Computed values

With LDA, we obtain for Hg3Zn4Te7 in R3m (R3m order with 14% unlike pairs) (remark: doubtful: it includes the strain energy of another functional's geometry) an E_form of -0.16 eV atom⁻¹. With r²SCAN, we obtain for W2CrSe4Te2 in P3m1 (remark: doubtful: it includes the strain energy of another functional's geometry) an E_form of -0.39 eV atom⁻¹. Calculations on Co6GaAl5 in Cmmm with optB88-vdW (remark: doubtful: it includes the strain energy of another functional's geometry) yield an E_form of -0.56 eV atom⁻¹. With optPBE-vdW, we obtain for Mg3Be2Se2Te3 in Imm2 an E_form of -0.79 eV atom⁻¹. With HSE, we obtain for Sn5SSe3Te in I4mm an E_form of -0.34 eV atom⁻¹. Calculations on NbIr3Al2 in P4/mmm with SG4 yield an E_form of -0.85 eV atom⁻¹. Calculations on Ta3W4 in R3m with SevenNet-0 (machine-learned potential) yield an E_form of -0.22 eV atom⁻¹. With HSE, we obtain for Ir4Rh2NiAl7 in C2/m an E_form of -1.14 eV atom⁻¹. With r²SCAN, we obtain for Ti3RuZn2 in I4/mmm (I4/mmm order with 67% unlike pairs) an E_form of -0.38 eV atom⁻¹. With r2SCAN+SOC, we obtain for Ru4CuGa5 in P4/mmm an E_form of -0.29 eV atom⁻¹. Calculations on TiNi6Pb in P4/mmm with BLYP yield an E_form of -0.15 eV atom⁻¹. With GGA-PBEsol, we obtain for AgAlPbTe4 in I-4 an E_form of -0.14 eV atom⁻¹. With GGA-PBEsol, we obtain for PdIr3Ge2 in P-6m2 an E_form of -0.07 eV atom⁻¹. With optB88-vdW, we obtain for PbAu2SiSe4 in I222 (remark: doubtful: it relaxed to a cell whose proportions differ from the given one's by over 8%) an E_form of -0.27 eV atom⁻¹. With RPA@r2SCAN, we obtain for PtNi8CuSn2 in P3m1 an E_form of -0.07 eV atom⁻¹. Calculations on TlHO in P-1 with LDA (remark: doubtful: it relaxed to a cell whose proportions differ from the given one's by over 8%) yield an E_form of -0.49 eV atom⁻¹. Measurements on TlHO (phase not stated) find a formation enthalpy of -57.1 kcal/mol, or -0.825 eV/atom (298 K). With MACE-MPA-0 (machine-learned potential), we obtain for YPd5S in P4/mmm an E_form of -0.60 eV atom⁻¹. With GGA-PBEsol, we obtain for Ba2SrMoO6 in Fm-3m an E_form of -2.72 eV atom⁻¹. Calculations on Sc2Hf2Pd9Pt3 in Fmm2 with r²SCAN yield an E_form of -0.98 eV atom⁻¹. Calculations on Ga4Al3InAs6Sb2 in Cm with PET-OMAD-S (machine-learned potential) yield an E_form of -0.25 eV atom⁻¹. Calculations on Hg3S2Se in P63mc with HSE (remark: doubtful: it includes the strain energy of another functional's geometry) yield an E_form of -0.23 eV atom⁻¹. Calculations on InGa3B4Se8 in P3m1 with r2SCAN+D3(BJ) yield an E_form of -0.20 eV atom⁻¹. With r²SCAN, we obtain for WAlS4 in Cmmm an E_form of -0.67 eV atom⁻¹. With HSE, we obtain for FeCo4Mn in P6/mmm (remark: doubtful: it includes the strain energy of another functional's geometry) an E_form of 0.14 eV atom⁻¹.